First-principles data

According to HSEsol, Al2Se3 (aluminium selenide) (Cc) has a calculated least direct gap of 2.86 eV, a density of 3.96 g/cm³ and an energy above competing phases of 31 meV/atom. When it is measured, the band gap is 3.1 eV (α, monoclinic) and the density is 3.91 g/cm³ (monoclinic). At the hybrid DFT (HSE06) level, RbLiCrO4 (P31c) shows a calculated least direct gap of 4.49 eV. At the DFT-PBE level, NaLaO2 (sodium lanthanum oxide) (R-3m) shows a density of 4.87 g/cm³, an energy above competing phases of 46 meV/atom and a cohesive energy of 5.51 eV/atom. According to PBEsol+DMFT at 600 K with J = 0.3 eV, CoNbBr6 (P1) (j: 0.3, double counting: following, kelvin: 600) has a magnetic ions' share of the states at the poorer edge of the gap by DMFT, taken as 0 if there is no gap or a wide band sets it of 6 %. At the r²SCAN+U level, PrMoO3 (Pnma) (remark: 4f moments left out) shows a largest atomic moment of 1.68 μB, a magnetisation of 0.00 T and a lead of parallel spins over the best other order of -79 meV per magnetic atom. According to DFT (r2SCAN), HfSn (P213) has a net magnetic moment of 0.0 μB per atom. According to DFT (r2SCAN), NaBH4 (sodium tetrahydroborate) (F-43m) has a formation energy of -0.4 eV per atom. In experiments on NaBH4 (Fm-3m), the formation enthalpy is -191 kJ/mol. At the DFT (r2SCAN) level, Dy4MgBi5 (P3m1) shows a density of 8.87 g/cm³ and a states at Fermi level of 0.308 per eV per atom. At the r²SCAN+rVV10 level, Mg8O7(OH)2 (P-1) shows a volume of 9 Å³ per atom. According to r²SCAN+U fit to orders, Monte Carlo, Ra2CoF6 (I4/mmm) has a Néel temperature by the fit to orders of 51 K. At the r²SCAN+rVV10 level, Cs2SbCl6 (Fm-3m) (nonmagnetic calculation) shows a density of 3.66 g/cm³, a cohesive energy of 3.06 eV/atom and a states at Fermi level of 0.466 per eV per atom. At the DFT (r2SCAN) level, Li2Ti3O6 (P-1) shows a net magnetic moment of 0.0 μB per atom. According to DFT-PBE, VS (P63/mmc) has a formation energy of -0.9 eV per atom. When VS (phase not stated) is measured, the formation enthalpy is -45 kcal/mol, or -0.976 eV/atom (298 K). According to DFT-PBE, Os (P63/mmc) has a net magnetic moment of 0.0 μB per atom. At the DFT (r2SCAN) level, high-temperature cubic rubidium perchlorate shows an electronic permittivity by r2SCAN of 2.07. According to DFT (r2SCAN), VTcB2 (Amm2) has a volume of 9 Å³ per atom.